{"compound": "the reactant complex of the gas-phase reaction Si(CH3)3(NHSi(CH3)3) + Si(O)(OSiH3)3 → Si(CH2)(CH3)2(NHSi(CH3)3) + Si(OH)(OSiH3)3", "system": "doublet; second reactant: a molecular model of a non-bridging oxygen, which is an Si-O radical; surface modeled: silica", "method": "PW6B95-D3(BJ)//ωB97X-D3(BJ)", "remark": "not checked against measurements", "relative enthalpy ΔH at 298 K (isolated reactants taken as zero) [kJ mol⁻¹]": -72.6}